vdW-DF predicts that a neutral Pd-on-Hf antisite (14-fold site) in Hf2Pd in Fd-3m (24-atom cell, Hf-rich) (remark: doubtful: it includes the strain energy of another functional's geometry) has a defect formation energy of 0.41 eV.
DFT-r2SCAN predicts that a Cu3Ag(110) slab in P4/mmm, No. 123 (9.5 Å slab) has an average nearest-neighbor distance ⟨dNN⟩ of 2.503 angstrom, a z_max − z_min of the slab's atomic positions of 8.128 angstrom and a separation of the closest pair of atoms of 2.398 angstrom.
DFT-PBEsol gives a CuTa(001) slab in P4/nmm, No. 129 (15.1 Å slab) a vacuum work function of 5.26 eV.
DFT-r2SCAN predicts that an ordered Ga0.4Al0.6N(110) slab in I4/mmm, No. 139 (8.2 Å slab) has an E_surf of 1.30 J/m2.
rSCAN predicts that an AlP(001) slab in P42/mnm, No. 136 (15.6 Å slab) has an IP of 5.85 eV.
r2SCAN-L gives Al substituting for Cd (next to 1 S and 3 Te) in MgCdSTe in R3m (1 in 8) a calculated max. energy gap near EF of 1.183 eV and a calculated ε(lowest unoccupied) − ε(highest occupied) of 0.000 eV.
DFT-HSE06 predicts that a BiSO3F(110) slab in P21/m, No. 11 (7.6 Å slab) has a calculated Eg^dir of 4.605 eV.
DFT-r2SCAN gives CsF2 in I4/mmm, No. 139 an elastic constant C33 of 95.81 GPa, an elastic constant C44 of 9.16 GPa, a Poisson's ratio νH in the Hill approximation of 0.243, a polycrystalline longitudinal elastic wave velocity vl of 3.007 km/s, an aggregate shear-wave velocity VS of 1.752 km/s and a Debye temperature (elastic) of 209.2 K.
DFT-HSE06 gives the neutral F vacancy (VF) in BiRbF6 in R-3, No. 148 (24-atom cell, chemical potentials of the pure elements) a defect formation energy of 2.41 eV.
DFT (LDA) predicts that a neutral S-on-Ge antisite (SGe) (6-fold site) in Ge2Sb4STe7 in Cm, No. 8 (42-atom cell, chemical potentials of the pure elements) (remark: doubtful: it includes the strain energy of another functional's geometry) has a defect formation energy of 0.89 eV.
DFT-HSE06 gives the neutral Si vacancy (VSi) (4-fold site) in AlNi4Y2Si3 in P-4m2, No. 115 (30-atom cell, chemical potentials of the pure elements) (remark: doubtful: it includes the strain energy of another functional's geometry) a defect formation energy of 3.43 eV.
DFT (LDA) gives Al2Cu4Ti3 in P-3m1, No. 164 a near-Fermi-level density of states (DOS, window half-width ≈ 0.2 eV) of 0.643 states/eV per atom, a spin polarisation of the electronic states near the Fermi level of 25.49 % and a max. atomic spin moment ms of 0.535 μ_B.
PET-OMAD-S (machine-learned potential) gives Te substituting for Ga in SC16 GaAs in Pa-3 (1 in 32) a ΔE_sub of 1.55 eV.
r2SCAN+rVV10 gives C substituting for N (site 7 of 8) in In5Ga3N8 in Pm (1 in 16) a calculated ε(lowest unoccupied) − ε(highest occupied) of 0.000 eV.
DFT-PBEsol gives a Nb6C5N(10-10) slab in P-31m, No. 162 (13.8 Å slab) an E_surf of 3.71 J/m2.
DFT-r2SCAN gives an In4NP2As(010) slab in Cm, No. 8 (8.0 Å slab) an IP of 5.38 eV.